Simulation summary

Lu<sub>4</sub>S<sub>4</sub>TeSe (C2/m) was studied in HSE, where its cell volume per atom equals 27 Å^3/atom. Within OFR2, Mg<sub>2</sub>Sc<sub>2</sub>Cu<sub>3</sub> intermetallic (R-3m) is found to have an electronic DOS in a window of about ±0.2 eV centered on the Fermi energy of 0.524 states/eV per atom. KIrS2 (P-3m1) was studied in HSE, where its softest optical mode frequency at q = 0 (negative if unstable) equals 98.73 cm-1. Within B3PW91, BaSrCa<sub>2</sub>O<sub>2</sub>Te<sub>2</sub> (P3m1) (ε<sub>biax</sub> = +3.6% in the (0001) plane) is found to have a calculated smallest valence-to-conduction band gap at the same k-point of 3.586 eV.